[PBEsol] CN2Ti3 [Immm, no. 71], V_{Ti}^× (site 1 of 2), 30-site supercell, all Δμ = 0 relative to the elemental phases: formation energy = 5.2 eV
[r2SCAN] SnGeSe2 [Pmn21], I substituting for Se (next to 3 Sn), 1 in 16 (remark: doubtful: it includes the strain energy of another functional's geometry): substitution energy = 0.8 eV
[PBE+D3(BJ)] Bi2O2BrCl [Imma], Pb substituting for Bi (site 2 of 2), 1 in 8: substitution energy = 1.4 eV
[SevenNet-0 (machine-learned potential)] ilmenite-type cobalt titanium trioxide (0001) surface, 4.6 Å thick: surface energy = 0.6 J/m²